First-principles data

rocksalt SnTe | r2SCAN (remark: doubtful: the gap is so narrow that the bands may be crossed or inverted) | theoretical minimum direct energy gap: 0.102 eV; vs expt.: band gap = 0.3 eV (rock-salt, 0 K, direct)
SnRuSrBaO6 (space group I-4) | r2SCAN | largest single-site spin moment (m_max): 1.489 Bohr magnetons